{"formula": "cubic CaY2O4", "sg": "Fd-3m, No. 227", "case": "(311) facet", "xc": "r2SCAN meta-GGA", "surface energy σ [J/m²]": 1.4}
{"formula": "Ta3Nb3Sn2", "sg": "R32", "case": "(02-21) surface", "xc": "r2SCAN meta-GGA", "surface energy σ [J/m²]": 2.1}
{"formula": "hexagonal YPd2In", "sg": "P63/mmc, No. 194", "case": "(21-30) facet", "xc": "r2SCAN meta-GGA", "surface energy σ [J/m²]": 1.3}
{"formula": "tetragonal CaIn2Bi", "sg": "P4/mmm, No. 123", "case": "(111) facet", "xc": "r²SCAN+rVV10", "surface energy σ [J/m²]": 0.6}
{"formula": "orthorhombic Co4Ir5", "sg": "Immm, No. 71", "case": "(103) facet", "xc": "r2SCAN meta-GGA", "surface energy σ [J/m²]": 2.2}
{"formula": "double perovskite La2NiOsO6", "case": "(111) facet", "xc": "r2SCAN meta-GGA", "surface energy σ [J/m²]": 1.3}
{"formula": "triclinic CdSnGeAsP", "sg": "P1, No. 1", "case": "(01-2) facet", "xc": "r2SCAN meta-GGA", "surface energy σ [J/m²]": 0.5}
{"formula": "Ba4Bi3O10", "sg": "I4/mmm", "case": "(101) surface", "xc": "r2SCAN meta-GGA", "remark": "perhaps lowered by a distortion", "surface energy σ [J/m²]": 0.5}